First-principles data

compound; case; functional; remark; result
amorphous SiO2 with 4.1 OH groups/nm²; "C atom (in a molecule with no bond to the surface; bonded to H and 2 N; C-N 1.33 Å) of intact adsorbed 1,2,4-triazole, surface coverage 0.69 nm⁻²"; HSE06 ΔSCF on r2SCAN+rVV10 geometries; "its lab check passed, but had no case like this; one small patch, and a learned potential made the glass; the surface is metastable, as it has a lower form"; core-level C 1s binding energy (from the vacuum level of the adsorbate-free surface, calibrated to one measured line) 292.98 eV
pristine ruthenium (0001) substrate; "C atom (in C9H10O3Ru; bonded to O and Ru, and to 3 Ru of the surface) of reacted tricarbonyl(2,3-dimethylbutadiene)ruthenium (split into C8H10O2Ru (on Ru) and CO (on Ru)), surface coverage 0.99 nm⁻²"; RPBE ΔSCF on r2SCAN+rVV10 geometries; "its lab check passed, but had no case like this; other products may be lower"; core-level C 1s binding energy (from the Fermi level, calibrated to one measured line) 285.14 eV
bare alpha-Al2O3 (0001); "C atom (in C3H5O2; bonded to 2 H and 2 C) of reacted EtCOOH (split into C3H5O2 (on Al) and H (on O)), surface coverage 0.73 nm⁻²"; HSE06 ΔSCF on r2SCAN+rVV10 geometries; other products may be lower; core-level C 1s binding energy (from the vacuum level of the adsorbate-free surface, calibrated to one measured line) 290.63 eV
bare Mo(110); "C atom (bonded to H and 2 C, and to Mo of the surface; C-C 1.44 to 1.47 Å, C-surface Mo 2.15 Å) of intact adsorbed thiophene, coverage 0.89 per nm²"; r2SCAN ΔSCF on r2SCAN+rVV10 geometries; "its lab check passed, but had no case like this; at best metastable, as a reacted form is lower"; core-level C 1s binding energy (from the Fermi level, calibrated to one measured line) 284.03 eV